| crystal | system | theory | remark | result |
|---|---|---|---|---|
| the reaction Ru(CH3)* + O* → Ru(CH2)* + OH* on Ru(0001) | - | r2SCAN+rVV10//rev-vdW-DF2 | this method puts whole depositions too far uphill | reaction energy (each species adsorbed separately) 0.65 eV |
| uncovered Mo(110) surface | reaction AlMe2* → AlMe* + Me* (further dissociation; following AlMe3 → AlMe2* + Me*; the grafted Al is bonded to three Mo of the surface), 1.12 nm² surface cell | rev-vdW-DF2//r2SCAN+rVV10 | not checked against measurements | reaction energy -0.27 eV; reaction energy (to the product, at the best site found) -0.70 eV |